Computed values

Task: estimate the PET-OMat-S (machine-learned potential) result for CsAcSeTe in R3m (ε_[0001] = -2.4%, uniaxial).
Answer: E_strain 2.376 meV atom⁻¹ and uniaxial stress (tension positive) -0.740 GPa

Task: estimate the PBEsol result for Cs2SnBrCl3I2 in Fmm2 ((100)-plane biaxial strain: +3%).
Answer: E_strain 2.324 meV atom⁻¹ and ⟨σ_∥⟩ (tension positive) 0.329 GPa

Q: What does rev-vdW-DF2 give for CaAg3Ga2 in Cmmm (biaxially strained by +2% in the (001) plane, cell otherwise fixed) (remark: doubtful)?
A: The E_strain is 7.269 meV atom⁻¹.

Q: What does LDA give for CuAu-ordered copper indium disulfide in P-4m2 (biaxially strained by +3% in the (110) plane, cell otherwise fixed)?
A: The E_strain is 18.56 meV atom⁻¹ and the ⟨σ_∥⟩ (tension positive) is 4.563 GPa.

Q: What does rigid-ion Morse (force field) give for ordered Mg0.75Zn0.25O in Pmm2 (biaxially strained by +3% in the (001) plane, cell otherwise fixed)?
A: The E_strain is 17.43 meV atom⁻¹ and the ⟨σ_∥⟩ (tension positive) is 7.755 GPa.

Task: estimate the PBEsol result for AuCuAl2Se4 in I-4 (+2.25% shear deformation between [100] and [001]).
Answer: E_strain 0.896 meV atom⁻¹ and shear stress τ 0.579 GPa

Task: estimate the N12 result for B1 aluminium nitride ((111)-plane biaxial strain: -1.5%).
Answer: E_strain 8.905 meV atom⁻¹ and ⟨σ_∥⟩ (tension positive) -11.96 GPa

Task: estimate the MACE-MPA-0 (machine-learned potential) result for MgCd2Hg2Se5 in I-4m2 (ε_[110] = -1.2%, uniaxial).
Answer: E_strain 0.278 meV atom⁻¹ and uniaxial stress (tension positive) -0.243 GPa

Task: estimate the rigid-ion Morse (force field) result for rutile GeO2 in P42/mnm (+2.4% uniaxial strain along [110], other dimensions held).
Answer: E_strain 7.837 meV atom⁻¹ and uniaxial stress (tension positive) 10.64 GPa

Q: What does r²SCAN give for ZnIn4N4S in R3m (-2% biaxial strain in the (0001) plane)?
A: The E_strain is 10.73 meV atom⁻¹ and the ⟨σ_∥⟩ (tension positive) is -5.394 GPa.

Task: estimate the PBEsol result for CaNb2O6 (calcium metaniobate) in C2/m ((001)-plane biaxial strain: -1%).
Answer: E_strain 1.835 meV atom⁻¹ and ⟨σ_∥⟩ (tension positive) -2.149 GPa

Task: estimate the BEEF-vdW result for double perovskite strontium aluminum tantalate (ε_[001] = -2.4%, uniaxial).
Answer: E_strain 5.531 meV atom⁻¹ and uniaxial stress (tension positive) -6.110 GPa

Q: What does PET-MAD-S 1.6 (machine-learned potential) give for Ca4OS3 in Pmn2_1 (+2.4% shear deformation between [100] and [010])?
A: The E_strain is 0.212 meV atom⁻¹ and the shear stress τ is 0.112 GPa.

Q: What does PET-OMat-S (machine-learned potential) give for Ca2YS3 in P-3m1 (ε_[0001] = +3%, uniaxial)?
A: The E_strain is 5.577 meV atom⁻¹ and the uniaxial stress (tension positive) is 2.648 GPa.

Q: What does PET-OMAD-S (machine-learned potential) give for rock-salt magnesium selenide in Fm-3m (ε_[001] = +3.6%, uniaxial)?
A: The E_strain is 7.835 meV atom⁻¹ and the uniaxial stress (tension positive) is 3.231 GPa.

Q: What does PBEsol+SOC give for rock-salt InSe in Fm-3m (+1.5% biaxial strain in the (001) plane) (remark: doubtful: the k-mesh, or the interpolation on it, may be too coarse)?
A: The E_strain is 3.446 meV atom⁻¹ and the ⟨σ_∥⟩ (tension positive) is 1.183 GPa.

Task: estimate the MACE-MPA-0 (machine-learned potential) result for Zn5S2Se2Te in R3m ((10-10)-plane biaxial strain: -1.5%).
Answer: E_strain 3.364 meV atom⁻¹ and ⟨σ_∥⟩ (tension positive) -1.543 GPa

Q: What does r²SCAN+D3(BJ) give for H3SBr in R3m (ε_[1-100] = -1.5%, uniaxial) (remark: doubtful: it relaxed to a cell whose proportions differ from the given one's by over 8%)?
A: The E_strain is 0.252 meV atom⁻¹ and the uniaxial stress (tension positive) is -0.353 GPa.

Q: What does PBEsol give for InGa3AlSb5 in R3m (biaxially strained by +2% in the (0001) plane, cell otherwise fixed)?
A: The E_strain is 8.563 meV atom⁻¹ and the ⟨σ_∥⟩ (tension positive) is 2.184 GPa.

Q: What does PBEsol give for Cd2Zn3S3Se2 in Imm2 ((010)-plane biaxial strain: +1%)?
A: The E_strain is 1.575 meV atom⁻¹ and the ⟨σ_∥⟩ (tension positive) is 1.117 GPa.

Task: estimate the PET-OMat-S (machine-learned potential) result for MnP-type PdSi in Pnma (-3.6% uniaxial strain along [001]).
Answer: E_strain 6.266 meV atom⁻¹ and uniaxial stress (tension positive) -3.866 GPa

Q: What does LDA give for 3R-gallium(II) selenide (+4.5% shear deformation between [11-20] and [1-100])?
A: The E_strain is 5.524 meV atom⁻¹ and the shear stress τ is 1.672 GPa.

Q: What does r²SCAN give for Cu10InSn in C2/m ((010)-plane biaxial strain: -2.4%)?
A: The E_strain is 8.594 meV atom⁻¹ and the ⟨σ_∥⟩ (tension positive) is -4.403 GPa.

Q: What does r²SCAN give for GeSi2C3 in Cm (+1% biaxial strain in the (001) plane)?
A: The E_strain is 3.183 meV atom⁻¹ and the ⟨σ_∥⟩ (tension positive) is 4.529 GPa.

Task: estimate the vdW-DF-C09 result for LiLa2AuO2Se2 in P-4m2 ((001)-plane biaxial strain: +1.6%).
Answer: E_strain 4.013 meV atom⁻¹ and ⟨σ_∥⟩ (tension positive) 2.027 GPa

Q: What does optB86b-vdW give for CdZnSSe in Pmm2 ((001)-plane biaxial strain: +2.4%)?
A: The E_strain is 4.595 meV atom⁻¹ and the ⟨σ_∥⟩ (tension positive) is 1.262 GPa.

Q: What does LDA give for alpha-lead monoxide in P4/nmm (ε_[100] = +0.8%, uniaxial)?
A: The E_strain is 0.043 meV atom⁻¹ and the uniaxial stress (tension positive) is 0.084 GPa.

Q: What does PBEsol give for ordered Ga0.5Al0.5N in P4/mmm (ε_[100] = -1.5%, uniaxial)?
A: The E_strain is 3.063 meV atom⁻¹ and the uniaxial stress (tension positive) is -7.342 GPa.

Q: What does PET-MAD-S 1.6 (machine-learned potential) give for B2 nickel monoaluminide (uniaxial ε_[110] = +2%, ε_⊥ = 0)?
A: The E_strain is 3.927 meV atom⁻¹ and the uniaxial stress (tension positive) is 5.251 GPa.

Q: What does rMS-RPBEl give for LaCu2BiO2Se2 in P4mm (biaxially strained by +1.5% in the (100) plane, cell otherwise fixed)?
A: The E_strain is 3.405 meV atom⁻¹ and the ⟨σ_∥⟩ (tension positive) is 2.472 GPa.

Task: estimate the r²SCAN result for Ba2IrNiO6 in Fm-3m ((001)-plane biaxial strain: +3%) (remark: doubtful: two programs disagree under PBEsol).
Answer: E_strain 14.74 meV atom⁻¹ and ⟨σ_∥⟩ (tension positive) 5.715 GPa

Q: What does r²SCAN give for Cu2CdSiSSe3 in Cm (ε_[100] = -1.6%, uniaxial)?
A: The E_strain is 1.299 meV atom⁻¹ and the uniaxial stress (tension positive) is -1.215 GPa.